Calculated properties

[rev-vdW-DF2] SiH3OC(CH3)(CHC(CH3)(O)) adsorbed on the Ru(10-11) surface (remark: a lower, chelated state may have been missed; some starts fell apart, so it may be short-lived): adsorption-induced change in zero-point energy = -0.03 eV, total net Bader charge summed over the adsorbate atoms = -0.08 e, adsorbate-induced work function change, one adsorbate per 0.93 nm² = -1.74 eV, wavenumber of the stiffest harmonic adsorbate mode = 3079 1/cm